DFT results

Compound	System	Method	Remark	Result
amorphous Al2O3 with 7.2 OH per nm²	reaction O-H* + MoO2Cl2 → O-MoO2Cl* + HCl at a full inhibitor layer of octylphosphonic acid (bound by OctPO3H2 → OctPO3H2*; 4.5 per nm²), less one molecule per cell,, 1.11 nm² cell	rev-vdW-DF2//r2SCAN+rVV10	not checked against measurements; from a constrained structure, not a true saddle; one patch of a glass that a learned potential made; the reference layer relaxed to a lower form; the slab has a lower form; the top may be a constrained point on the way into the layer	apparent activation energy relative to the separated reactants 0.50 eV
TiN(100) (clean surface)	reaction [C4H9S]* + MoO2(acac)2 → acac* + [C4H9S]MoO2(acac) (MoO2(acac)2 = bis(acetylacetonato)dioxomolybdenum) at a full inhibitor layer of butanethiol (bound by BuSH → C4H9S* + ½ H2; 5.6 per nm²), less one molecule per cell,, 1.78 nm² supercell	rev-vdW-DF2//r2SCAN+rVV10	not checked against measurements; a higher saddle may lie on the way; a structure isn't fully relaxed; from a constrained structure, not a true saddle; the reference layer relaxed to a lower form	apparent activation energy relative to the separated reactants 3.11 eV
a-Si3N4 with 4.3 NH2/nm² and 4.3 NH/nm²	reaction N-H* + Hf(NMe2)4 → N-Hf(NMe2)3* + HNMe2 (Hf(NMe2)4 = tetrakis(dimethylamido)hafnium) at a full inhibitor layer of phenol (bound by phenol → C6H5O* + H*; 1.7 per nm²), less one molecule per cell,, 1.16 nm² supercell	r2SCAN+rVV10	not checked against measurements; its edge-sharing tetrahedra may be unusually reactive; one patch of a glass that a learned potential made; the slab has a lower form	apparent activation energy relative to the separated reactants -0.76 eV; activation energy E_a referenced to the adsorbed state 0.36 eV; TS energy on the inhibited surface relative to that on the uninhibited surface, each at its best site 0.15 eV; reaction energy from the separated reactants to the adsorbed products -1.36 eV; energy of the separated products relative to the separated reactants -1.16 eV
pristine Ru(0001)	reaction Hf(NMe2)4 → C8H23HfN4* + H* (by C-H scission; Hf(NMe2)4 = tetrakis(dimethylamido)hafnium) at a full inhibitor layer of 1-octanethiol (bound by OctSH → C8H17S* + ½ H2; 5.7 per nm²), 1.57 nm² supercell	rev-vdW-DF2//r2SCAN+rVV10	not checked against measurements; a structure isn't fully relaxed; from a constrained structure, not a true saddle; the inhibitors move aside, over an unknown barrier	apparent activation energy relative to the separated reactants 5.95 eV; activation energy E_a referenced to the adsorbed state 6.39 eV; TS energy on the inhibited surface relative to that on the uninhibited surface, each at its best site 8.78 eV
pristine Cu(111)	reaction [C4H9S]* + TiBr4 → Br* + [C4H9S]TiBr3 at a full inhibitor layer of butanethiol (bound by BuSH → C4H9S* + ½ H2; 6.1 per nm²), 1.48 nm² supercell	rev-vdW-DF2//r2SCAN+rVV10	not checked against measurements; an inhibitor lifts off the surface, over an unknown barrier; includes a rearrangement of the surface; the top may be a constrained point on the way into the layer	apparent activation energy relative to the separated reactants 2.79 eV
amorphous HfO2 film surface with an areal OH density of 6.7/nm²	reaction O-H* + GaCl3 → O-GaCl2* + HCl at a full inhibitor layer of aniline (bound by aniline + OH* → C6H6N* + H2O; 4.2 per nm²), 1.19 nm² supercell	HSE06-D3(BJ)//r2SCAN+rVV10	not checked against measurements; one patch of a glass that a learned potential made	apparent activation energy relative to the separated reactants 0.52 eV; activation energy E_a referenced to the adsorbed state 1.66 eV; TS energy on the inhibited surface relative to that on the uninhibited surface, each at its best site 1.87 eV; reaction energy from the separated reactants to the adsorbed products 0.34 eV; energy of the separated products relative to the separated reactants -0.23 eV
bare W(110)	reaction MoCp2H2 → MoH(C5H5)2* + H* (MoCp2H2 = bis(cyclopentadienyl)dihydridomolybdenum) at a full inhibitor layer of butanethiol (bound by BuSH → C4H9S* + ½ H2; 6.1 per nm²), 1.48 nm² cell	rev-vdW-DF2//r2SCAN+rVV10	not checked against measurements; from a constrained structure, not a true saddle; other bonds change too; the inhibitors move aside, over an unknown barrier	apparent activation energy relative to the separated reactants 7.15 eV; activation energy E_a referenced to the adsorbed state 7.46 eV; TS energy on the inhibited surface relative to that on the uninhibited surface, each at its best site 11.62 eV
amorphous SiO2 film surface with an areal OH density of 4.1/nm²	reaction O-[C3H9Si]* + AlHMe2 → O-AlHMe* + [C3H9Si]Me (AlHMe2 = hydridodimethylaluminium) at a full inhibitor layer of (dimethylamino)trimethylsilane (bound by SiMe3(NMe2) + H* → SiC3H9* + C2H7N; 2.8 per nm²), less one molecule per cell,, 1.45 nm² supercell	optB88-vdW//r2SCAN+rVV10	not checked against measurements; one patch of a glass that a learned potential made; the slab has a lower form	apparent activation energy relative to the separated reactants 0.66 eV; activation energy E_a referenced to the adsorbed state 1.66 eV; reaction energy from the separated reactants to the adsorbed products -0.43 eV; energy of the separated products relative to the separated reactants -0.44 eV